[ωB97M-V/SMD//B3LYP-D4 with no outer waters] aqueous [Pb(CH2N5)(OH)(H2O)3], roughly square pyramidal, singlet, ligand bound by 1 ring N; ligand, in any protonation state: 5-aminotetrazolate: Wiberg bond index between Pb and the ring N of the ligand = 0.32, Wiberg index for the lead–hydroxide bond = 0.58, lowest Pb–O(H2O) WBI = 0.13, maximum Pb–OH₂ Wiberg bond index = 0.20